Calculated properties

| crystal | symmetry | system | method | remark | magnetization M [μB/atom] |
|---|---|---|---|---|---|
| Mg2Ga2AlVS6Se2 | Cm, monoclinic | - | r2SCAN | - | 0.14 |
| MnPt2O6 | P-31m, trigonal | - | LDA+U | - | 0.33 |
| HfIrCoAl | I-4m2 | - | AM05 | - | 0.24 |
| LiIrF6 | R-3, rhombohedral | - | LDA | - | 0.25 |
| TiAu5Zn4 | P4/mmm, tetragonal | - | PBEsol | doubtful: two programs disagree under PBEsol | 0.08 |
| BaMgRu2O8 | I-4, tetragonal | - | TASK | - | 0.17 |
| HfFe6Sn6 | P6/mmm | (10-11) surface, 8.1 Å film | mBEEF | not the ground state | 1.16 |
| MnFe3Ni2 | P4mm | - | PBEsol | - | 2.08 |
| Mn4Co3Ni | P4/mmm, tetragonal | (110) surface plane, film thickness 8.0 Å | r2SCAN | - | 2.51 |
| Ba2CuP2O8 | C2/m, monoclinic | (001) surface plane, film thickness 13.2 Å | HSE06 | not the ground state | 0.08 |
| Rb2LiCrBr6 | P-3m1 | (10-10) surface, 18.9 Å film | r2SCAN | - | 0.30 |
| Ca3FeO | Pm-3m, cubic | - | r2SCAN | - | 0.40 |
| Fe2CoNi3 | P-3m1 | (11-20) surface, 4.9 Å film | PBEsol | - | 1.58 |
| V4O2H7F | P1, triclinic | - | HSE06 | - | 0.57 |
| Cs2IrCl4Br2 | I4/mmm, tetragonal | (100) surface plane, film thickness 7.4 Å | LDA | - | 0.11 |
| NbCo2Te3 | P21/m | sheet, 2 layers | HSEsol | - | 0.49 |
| PbMnBr4 | P2/m, monoclinic | two-dimensional (2D) nanosheet, 3L | LDA+U | - | 0.83 |
| K2VBr6 | Fm-3m | (111) surface, 11.7 Å film | HISS | - | 0.11 |
| Mn2CoO6 | P-31m | sheet, 2 layers | r2SCAN | - | 0.78 |
| Fe2Pt4Pd3 | C2/m | (001) surface, 15.4 Å film | r2SCAN | - | 0.97 |
| NaFeH3 | P63/mmc, hexagonal | (11-20) surface plane, film thickness 5.0 Å | HSE06 | doubtful: the cells may be in different spin or electronic states, so their differences needn't come from the stated change | 0.40 |
| Fe3Co2 | I4/mmm, tetragonal | - | r²SCAN+SOC | - | 2.41 |
| HoAuPb | F-43m | - | WC | - | 1.23 |
| Cr5Al | Cmmm, orthorhombic | - | N12 | doubtful | 0.36 |
| RbMgCrF6 | P312, trigonal | - | PBEsol+U | - | 0.33 |
| MnAu2Ag6 | C2/m, monoclinic | - | LDA | - | 0.46 |
| InMnF3 | C2/m, monoclinic | (100) surface plane, film thickness 10.8 Å | HSE06 | not the ground state | 1.00 |
| La2Mn2CGe2 | C2/m | (010) surface, 4.1 Å film | PBEsol | - | 0.59 |
| MgFe2 | P63/mmc, hexagonal | (10-10) surface plane, film thickness 12.4 Å | r2SCAN | - | 1.73 |
| FeZn2 | Cmcm, orthorhombic | (001) surface plane, film thickness 8.4 Å | r2SCAN | - | 0.90 |
| CrAl8 | I4/mmm | - | r2SCAN | - | 0.34 |
| TaMn4Al3 | P4/mmm | (110) surface, 4.2 Å film | PBEsol | - | 1.12 |